Calculated properties

| Compound | Space group | System | Theory | Calculated band gap [eV] |
|---|---|---|---|---|
| K2NaAlF6 | Fm-3m | +1% biaxial strain in the (110) plane | revPBE+D3(BJ) | 7.13 |